Simulation summary

Within r²SCAN, the (110) surface of RuPdP [F-43m] (3.9 Å film) is found to have an electron work function of 4.88 eV.